Calculated properties

DFT (PBE) predicts that TiMnGa2 (space group Cmmm, orthorhombic) has a magnetic moment per atom of 0.54 μ_B/atom.

PW91 gives Co3Cu4Pt (space group P3m1, trigonal) a magnetic moment per atom of 0.60 μ_B/atom.